Within r2SCAN+rVV10, a-IGTO (In:Ga:Sn = 57:33:10) (remark: a learned potential made the glass) is found to have a specific heat capacity in the harmonic approximation at 100 K of 0.173 J/g·K, a specific heat capacity in the harmonic approximation at 150 K of 0.253 J/g·K, a specific heat capacity in the harmonic approximation at 200 K of 0.314 J/g·K, a specific heat capacity in the harmonic approximation at 250 K of 0.360 J/g·K, a specific heat capacity in the harmonic approximation at room temperature of 0.393 J/g·K and a specific heat capacity in the harmonic approximation at 400 K of 0.434 J/g·K. Within r2SCAN+rVV10, amorphous aluminum silicon oxide (Al₀.₇₅Si₀.₂₅O₁.₆₂₅) (remark: a learned potential made the glass) is found to have a density of 3.009 g/cm³, an elastic modulus (E) of 140.572 GPa, a ⟨CN_cation⟩ of 4.473, an average bond distance of 1.774 Å and a formation energy relative to the pure elements of -3.127 eV atom⁻¹. Within r2SCAN, amorphous Ge38Se57S5 (remark: a learned potential made the glass) is found to have a low-frequency dielectric constant of 11.060. Within r2SCAN+rVV10, amorphous Ga30As6Te64 (remark: a learned potential made the glass; this method failed its lab check; its conductivities tend to be low) is found to have a κ_AF at room temperature of 0.143 W/m·K and a D_th at room temperature of 0.118 mm²/s.